Simulation summary

Si28B6P4O75 model of BPSG with three B and two P for every 14 Si, reaction B-O + NH3 → B-NH2 + H-O of one molecule with one B-O bond, one typical site, d(B–O) = 1.37 Å, ∠B–O–Si = 138°, attacked B coordination 3 O, leaving O coordination 1 B + 1 Si; r2SCAN+rVV10 (remark: the glass is a bond-switching model); ZPE correction to the energy of the reactant complex (relative to the isolated molecule and pristine glass) 0.17 eV; zero-point vibrational energy (ZPVE) correction to the saddle-point energy relative to the free molecule and the gas-free glass 0.01 eV; reaction-energy zero-point correction ΔZPE (free gas and pristine glass as reference) 0.10 eV
densified amorphous SiO2, reaction Si-O + HF → Si-F + H-O of one molecule with one Si-O bond, at one 1.62 Å bond picked as typical, with the attacked Si bonded to 4 O, and the leaving O to 2 Si at an angle of 139° to the bond; r2SCAN+rVV10 (remark: the glass is a bond-switching model); ZPE correction to the energy of the reactant complex (relative to the isolated molecule and pristine glass) 0.08 eV
hydrogenated a-SiCN containing 39 atom % H (Si36N22C28H54 supercell), reaction Si-H + CH3OH → Si-OCH3 + H2 of one molecule with one Si-H bond, attack at Si bearing 2 H and 2 C, leaving H attached to 1 Si, one 1.49 Å bond chosen as representative; r2SCAN+rVV10 (remark: the glass is a bond-switching model); ZPE correction to the energy of the reactant complex (relative to the isolated molecule and pristine glass) 0.05 eV; zero-point vibrational energy (ZPVE) correction to the saddle-point energy relative to the free molecule and the gas-free glass -0.07 eV; ZPVE correction to the reaction energy (free molecule and guest-free glass as reactants, by-product released to the gas phase) -0.19 eV
amorphous SiO2 with one OH group to six Si (modelled as Si36O75H6), reaction Si-O + NH3 → Si-NH2 + H-O of one molecule with one Si-O bond, at one 1.62 Å bond picked as typical, with the attacked Si bonded to 4 O, and the leaving O to 2 Si at an angle of 137° to the bond; r2SCAN+rVV10 (remark: the glass is a bond-switching model); ZPE correction to the energy of the reactant complex (relative to the isolated molecule and pristine glass) 0.09 eV; zero-point vibrational energy (ZPVE) correction to the saddle-point energy relative to the free molecule and the gas-free glass 0.11 eV; reaction-energy zero-point correction ΔZPE (free gas and pristine glass as reference) 0.10 eV